First-principles data

* amorphous InGaZnO₄ cooled from the melt at 3 K/ps, In atom (bonded to 5 O; 2.51 Å from the defect) at an O vacancy holding two H (charge 0; as two H on metals; the missing O was bonded to 1 In, 1 Ga and 2 Zn; nearest metals Ga at 1.9 Å, Zn at 2.2 Å, In at 2.4 Å, Zn at 2.5 Å and Ga at 3.5 Å): LAK on r2SCAN geometries (remark: such values missed their lab check, which had only other elements; a learned potential made the glass) QCC C_Q for In-115 -192 MHz